{"compound": "Rh2In3", "space_group": "P-3m1", "method": "LAK", "remark": "doubtful: it includes the strain energy of another functional's geometry", "formation energy [eV/atom]": -0.42}
{"compound": "SrTaO₂", "space_group": "C2/m", "method": "r2SCAN", "formation energy [eV/atom]": -1.98}
{"compound": "ScCu₅", "space_group": "F4̄3m", "method": "r²SCAN-L", "formation energy [eV/atom]": -0.16}
{"compound": "Ni₅Al₃", "space_group": "P3m1", "system": "ferromagnetic", "method": "LDA", "remark": "doubtful: it includes the strain energy of another functional's geometry", "formation energy [eV/atom]": -0.14}
{"compound": "Cs₂AuI₃Br₂", "space_group": "P1̄", "method": "r2SCAN", "formation energy [eV/atom]": -1.18}
{"compound": "Cd₃GeO", "space_group": "Pm3̄m", "method": "MACE-MPA-0 (machine-learned potential)", "formation energy [eV/atom]": -0.19}
{"compound": "VSn₃S₈", "space_group": "P3m1", "method": "r²SCAN+D3(BJ)", "formation energy [eV/atom]": -0.65}
{"compound": "PtC₂O₄", "space_group": "P2₁/c", "method": "WC", "remark": "doubtful: it includes the strain energy of another functional's geometry", "formation energy [eV/atom]": -0.77}
{"compound": "NiFe", "space_group": "Pm3̄m", "method": "r2SCAN", "formation energy [eV/atom]": 0.04}
{"compound": "Ti2TaFe", "space_group": "P4/mmm", "method": "MS1", "remark": "doubtful: it includes the strain energy of another functional's geometry", "formation energy [eV/atom]": -0.18}
{"compound": "UPdAs₂", "space_group": "P4/nmm", "method": "PBEsol", "formation energy [eV/atom]": -0.63}
{"compound": "SnGe₄SeTe₄", "space_group": "I4/mmm", "method": "PBEsol", "formation energy [eV/atom]": -0.15}
{"compound": "SnC", "space_group": "P63/mmc", "method": "N12", "remark": "doubtful: it includes the strain energy of another functional's geometry", "formation energy [eV/atom]": 1.29}
{"compound": "Mn₃Ge", "space_group": "I4/mmm", "method": "PBEsol", "formation energy [eV/atom]": -0.16}
{"compound": "Li₂YAsO₄", "space_group": "P2/m", "method": "LDA", "remark": "doubtful: it includes the strain energy of another functional's geometry", "formation energy [eV/atom]": -2.32}
{"compound": "IrTeBr", "space_group": "C2/m", "method": "PET-OMat-S+D3(BJ) (machine-learned potential)", "formation energy [eV/atom]": -0.33}